DFT results

formula  theory  remark  result
TaNi$_2$(110) [I4/mmm]/ScPd$_3$(110) [Pm-3m] interface, fit 3  r2SCAN+rVV10  -  ideal work of separation (W$_{sep}$) 3.95 J/m^2; minimum atom–atom distance between film and substrate 2.40 Å; Φ(film) − Φ(substrate) 0.353 eV
Ba$_2$ZnN$_2$(101) [I4/mmm]/CaGa$_2$As$_2$(11-20) [R-3m] interface  r2SCAN+rVV10  -  ideal work of separation (W$_{sep}$) 0.934 J/m^2; minimum atom–atom distance between film and substrate 2.22 Å; interface dipole potential -1.97 eV
aluminum on top of Ga$_2$AsP(001)  r2SCAN with HSE06 band edges  this method failed a lab check: a barrier's change between two contacts on one III–V crystal; this method failed a lab check: a barrier's change between two nitrides or other such compounds on Si or Ge  electron barrier height 1.10 eV; hole barrier height 0.703 eV
IrGe(101) [Pnma] contact on lithium iodide (111) [Fm-3m]  r2SCAN+rVV10 with HSE06 band edges  this method failed a lab check: a barrier's change between two metals on one substrate  electron barrier height 2.95 eV; hole barrier height 2.01 eV